r2SCAN run on amorphous oxide of Ga and Zn in the atomic ratio 2:1, 11 O atoms (those within 4 Å of the defect) at an O vacancy (charge +2; the missing O was bonded to 2 Ga and 1 Zn; nearest metals Zn at 2.6 Å, Ga at 2.9 Å, Ga at 3.0 Å, Ga at 3.1 Å and Ga at 3.2 Å) (remark: not checked against measurements; a learned potential made the glass; without the cell's charged background, about 0.2 eV higher per unit of positive charge) finished: site-averaged initial-state O 1s CLBE shift relative to the same sites without the defect = 0.14 eV